DFT results

| Compound | Symmetry | Method | Remark | E$_{form}$ [eV per atom] |
|---|---|---|---|---|
| Ag$_{6}$Au$_{2}$Te$_{3}$Se | R3 | r²SCAN+D4 | doubtful: it includes the strain energy of another functional's geometry | -0.07 |
| Mg$_{6}$AuZn | I4/mmm | optB88-vdW | doubtful: it includes the strain energy of another functional's geometry | -0.18 |